Rh(acac)3(ads) → Rh(acac)2(ads) + acac(ads) on CO-precovered Rh(111) (3.8 CO/nm²) (1.57 nm² cell, acac: acetylacetonate) was studied in harmonic transition-state theory on rev-vdW-DF2 (remark: this method missed its lab check on clean surfaces' barriers; DFT didn't follow the whole path; may be too fast, as any rise to the separated fragments isn't counted), where its 200 °C forward rate constant, log10(k/s⁻¹) equals 0.5, its 300 °C forward rate constant, log10(k/s⁻¹) equals 2.8 and its 400 °C forward rate constant, log10(k/s⁻¹) equals 4.4.

the Langmuir–Hinshelwood step HCOOH* + F* → HCOO* + HF* on the (0001) surface of Ru precovered with 11.8 F per nm² (1.02 nm² cell) was studied in harmonic transition-state theory on optB88-vdW//rev-vdW-DF2 (remark: the same calculation in rev-vdW-DF2 missed its lab check on clean surfaces' barriers; only an estimate, as no saddle converged), where its log10 k_fwd (s⁻¹ per site, unit coverages) at 200 °C equals 1.5, its log10 k_fwd (s⁻¹ per site, unit coverages) at 300 °C equals 3.4 and its log10 k_fwd (s⁻¹ per site, unit coverages) at 400 °C equals 4.8.

Within harmonic transition-state theory on optB88-vdW//rev-vdW-DF2, the reaction Ni(tmeda)Cl2* → NiCl2* + tmeda* on Al-terminated Ni2Al3(10-11) (tmeda: tetramethylethylenediamine) (remark: the same calculation in rev-vdW-DF2 missed its lab check on barriers; it probably has a faster way to split; no saddle, and the path may rise further) is found to have a 200 °C forward rate constant, log10(k/s⁻¹) of 9.2, a 300 °C forward rate constant, log10(k/s⁻¹) of 9.9, a 400 °C forward rate constant, log10(k/s⁻¹) of 10.3, a log10 of the site-normalized backward rate constant in s⁻¹ at unit coverages, 300 °C of 8.5 and a log10 of the reactive uptake coefficient per gas-surface collision at T = 300 °C of 0.0.

Within harmonic transition-state theory on optB88-vdW//rev-vdW-DF2, the surface reaction Co(CO)3(a) → Co(CO)2(a) + CO(a) on Si-terminated CoSi2(111) with Co preadsorbed at 2.7 atoms nm⁻² (1.12 nm² cell) (remark: the same calculation in rev-vdW-DF2 missed its lab check on clean surfaces' barriers) is found to have a 200 °C forward rate constant, log10(k/s⁻¹) of 11.6, a 300 °C forward rate constant, log10(k/s⁻¹) of 11.8 and a 400 °C forward rate constant, log10(k/s⁻¹) of 11.9.